formula; method; γ_int [J m-2]
Ti on an InAlP2(001) substrate; r²SCAN; -1.53
PdGe on Cd2SeTe(110); r²SCAN; 0.616
Ga on a GaP(110) substrate; r²SCAN; 0.822
NiSi on AlGaAs2(110); r²SCAN; 1.30
Ir2Si on a Ge(111) substrate; r²SCAN; 0.881
Er on a GaP(001) substrate; r²SCAN; -3.62
La on a ZnS(110) substrate; r²SCAN; -4.86
V3Si on a GaAs(001) substrate; r²SCAN; 0.602